Computed values

According to LDA, P replacing S in Sc₄NS in #12 (1 of 6 replaced) (remark: doubtful: it includes the strain energy of another functional's geometry) has a substitution energy of 1.40 eV.

According to r2SCAN, Si substituting for Co in C15 NbCo2 in Fd-3m (1 in 16) has a substitution energy of -2.22 eV.

According to HSE06, Ni replacing Pd (10-fold site) in ScPdSn intermetallic in #190 (1 of 12 replaced) has a substitution energy of 1.00 eV.

According to PET-OMat-S (machine-learned potential), As replacing Ge (site 1 of 11) in ordered Ge₀.₆₈₇₅Si₀.₃₁₂₅ in #1 (1 of 44 replaced) has a substitution energy of 0.16 eV.

According to r2SCAN, Ga replacing Zn in ZnBr₂ (zinc bromide) in #122 (1 of 10 replaced) has a substitution energy of 1.60 eV.

According to r2SCAN, Ag replacing Au (site 3 of 4) in Au₄Ga₃Sb₃ (gold gallium antimonide) in #156 (1 of 12 replaced) has a substitution energy of 0.64 eV.

According to vdW-DF3-opt1, P substituting for Te (next to 3 Sb) in BiSb2Te3 in P-3m1 (1 in 18) (remark: doubtful) has a substitution energy of 0.91 eV.

At the LDA level, Pb replacing Al in Cs₂LiAlCl₆ (cesium lithium aluminum chloride) in #225 (1 of 4 replaced) (remark: doubtful: it includes the strain energy of another functional's geometry) shows a substitution energy of 3.42 eV.

According to SevenNet-l3i5 (machine-learned potential), Pt replacing Ni in La₂YNi intermetallic in #99 (1 of 8 replaced) has a substitution energy of -1.92 eV.

At the PET-OMAD-S (machine-learned potential) level, Nb substituting for Ti in Ti2ZnN in P63/mmc (1 in 16) shows a substitution energy of 0.96 eV.

According to MACE-MPA-0 (machine-learned potential), Re replacing Si in Mg₂SiO₄ in #36 (1 of 6 replaced) has a substitution energy of 4.63 eV.

At the PET-OMat-S (machine-learned potential) level, Sn replacing Te in rock-salt PbTe (1 of 16 replaced) shows a substitution energy of 1.90 eV.

At the PBEsol level, Si replacing Al in L21 NbRu₂Al (1 of 8 replaced) shows a substitution energy of 0.19 eV.

At the MACE-MPA-0 (machine-learned potential) level, Cu replacing Ag (site 2 of 2) in Sc₃PdAg₃O₈ (scandium palladium silver oxide) in #12 (1 of 6 replaced) shows a substitution energy of -0.29 eV.

According to r2SCAN+rVV10, In replacing Ga (next to 4 As) in Ga₃Al₃P₄As₂ in #115 (1 of 12 replaced) has a substitution energy of 0.41 eV.

According to r2SCAN+D3(BJ), Sb substituting for Te in Mg3Se2Te in Cc (1 in 8) (remark: doubtful: it includes the strain energy of another functional's geometry) has a substitution energy of 2.57 eV.

According to r2SCAN+rVV10, Pb replacing Mo in MoRu₂Ni₂ intermetallic in #107 (1 of 5 replaced) has a substitution energy of 1.74 eV.

At the r2SCAN level, Ag replacing vanadium in L10 VRh (1 of 16 replaced) shows a substitution energy of 1.49 eV.

According to LDA, As replacing Se in SbSeCl in #186 (1 of 18 replaced) (remark: doubtful: it includes the strain energy of another functional's geometry) has a substitution energy of 1.30 eV.

At the HSE06 level, In replacing Ga in TiRhPdGa intermetallic in #119 (1 of 8 replaced) shows a substitution energy of 0.76 eV.

According to PET-OMat-S (machine-learned potential), Si replacing Ga (next to 4 Sb) in ordered In₀.₅Ga₀.₅P₀.₂₅Sb₀.₇₅ in #38 (1 of 8 replaced) has a substitution energy of 0.69 eV.

At the PET-OMat-S (machine-learned potential) level, Ta replacing K in rhombohedral perovskite KNbO₃ (1 of 7 replaced) shows a substitution energy of 2.37 eV.

At the MACE-MPA-0 (machine-learned potential) level, Al replacing Co in CoWP₂ (cobalt tungsten phosphide) in #194 (1 of 8 replaced) shows a substitution energy of 1.37 eV.

According to PET-OMat-S (machine-learned potential), Ru substituting for Ti in Ti2GaC MAX phase in P63/mmc (1 in 16) has a substitution energy of 1.32 eV.

At the r2SCAN+rVV10 level, W replacing Bi (3-fold site) in laitakarite (Bi₄Se₃) (1 of 16 replaced) shows a substitution energy of 4.06 eV.

According to r2SCAN, In replacing Pb in a sheet of PbZnSeTe (1 of 9 replaced) has a substitution energy of 0.16 eV.

According to PET-MAD-S 1.6 (machine-learned potential), Sn replacing Bi in LuBi₂O₄At in #123 (1 of 8 replaced) has a substitution energy of 0.41 eV.

According to r2SCAN, Cd replacing Mg in Mg₂Sc₆CO in #225 (1 of 6 replaced) has a substitution energy of -0.95 eV.

According to r2SCAN, Cd replacing Zn in W₂Ir₃Zn intermetallic in #123 (1 of 4 replaced) has a substitution energy of 1.08 eV.

According to PBEsol, O replacing C (next to 3 Hf and 3 Zr) in Hf₂Zr₂C₃ (hafnium zirconium carbide) in #2 (1 of 12 replaced) has a substitution energy of -3.66 eV.

At the SOGGA level, Ga replacing Si (3-fold site) in CeCoSi₂ (cerium cobalt silicide) in #63 (1 of 16 replaced) shows a substitution energy of 0.73 eV.

According to r2SCAN+D3(BJ), Sr replacing Ca in CaSO₄ in #88 (1 of 8 replaced) has a substitution energy of -0.11 eV.